First-principles data

Compound; Symmetry; measured; Functional; Remark; Formation energy [eV/atom]
CaPbO₃; I4/mcm; -; r2SCAN; -; -1.86
rutile TiO₂; -; formation enthalpy -944.75 kJ/mol (rutile, 298.15 K, oxygen combustion calorimetry); PBE; -; -3.04
Cr₂CoGa; Fm3̄m; -; PET-OMat-S (machine-learned potential); -; 0.15
Pt₃PdGe₂Si₂; Pm; -; PET-OMAD-S (machine-learned potential); -; -0.60
Pb₂CGe; R3m; -; revPBE; -; 0.94
Pd₄SiGe₃; R3; -; r2SCAN+rVV10; doubtful: it includes the strain energy of another functional's geometry; -0.28
W₄S₅Se₃; P3m1; -; PET-MAD-S 1.6 (machine-learned potential); doubtful: it includes the strain energy of another functional's geometry; -0.80
Mg₂NiNb₂O₈; C2/c; -; PBE+U; -; -2.81